At the r2SCAN level, Ca2Ni3CuSb4 (P-4m2) shows a Ni 3d orbital occupancy per atom of 9.0, an occupied Ni 3d band center relative to the Fermi level of -1.88 eV, a Cu 3d orbital occupancy per atom of 9.8, an occupied Cu 3d band center relative to the Fermi level of -3.29 eV, a Sb 5s orbital occupancy per atom of 1.7 and an occupied Sb 5s band center relative to the Fermi level of -9.92 eV.
According to r2SCAN, Mn5FeGe3 (P6_3/mcm) has a Ge 4p orbital occupancy per atom of 3.4 and an occupied Ge 4p band center relative to the Fermi level of -4.07 eV.